Simulation summary

amorphous SiO2 with 4.1 Si-CH3 per nm², N atom (in a molecule with no bond to the surface; bonded to 2 H and C; donating an H bond to O) of intact adsorbed (3-aminopropyl)triethoxysilane, coverage 0.69 per nm² | r2SCAN+rVV10 (remark: one small patch, and a learned potential made the glass) | N-H bond distance 1.01 Å | N-C bond distance 1.46 Å | H-to-acceptor separation in the H bond donated to oxygen 2.21 Å | height along the surface normal, measured from the adsorbate-free slab's topmost heavy atom -0.5 Å
non-crystalline Ta2O5, reaction Ta-O + H2O → Ta-OH + H-O of one molecule with one Ta-O bond, one scissile bond of 1.85 Å selected for a low-lying transition state, with 5 O around the target Ta and 2 Ta around the leaving O, whose other bond is at 134° to it | rev-vdW-DF2 on r2SCAN+rVV10 geometries (remark: the same calculation in r2SCAN+rVV10 missed its lab check on reaction energies; a learned potential made the glass; other bonds change too; the search is unsure in glasses with a metal; the attacked bond doesn't fully break) | ΔEr with respect to the isolated gas molecule and the empty glass host (exothermic if < 0) -0.71 eV
bare amorphous InGaZnO4, N atom (in H8NSi3; bonded to 3 Si, and to Zn of the surface) of reacted trisilylamine (split into H8NSi3 (on O and Zn) and H (on Ga)), coverage 0.86 per nm² | r2SCAN ΔSCF on r2SCAN+rVV10 geometries (remark: its lab check passed, but had no case like this; one small patch, and a learned potential made the glass; other products may be lower) | N 1s core-level binding energy (CLBE, from the surface's pre-adsorption vacuum level, aligned to one measured peak) 404.62 eV
aqueous cleavage of the Si-O bond of Si(CH3)2(OSi(CH3)3)-OSi(CH3)3 by acid hydrolysis with H3O⁺, 3 extra explicit H2O, [etchant] = 1 M, direct route, no adduct | ωB97M-V/C-PCM//B3LYP-D4 (remark: this method missed its lab check; the vibrations don't confirm a saddle; probably too high, as the hydronium must stay beside the bond) | Gibbs energy of the transition state relative to the separated reactants (Si-O forms, Si-O breaks and H transfer, 25 °C) 92.7 kJ/mol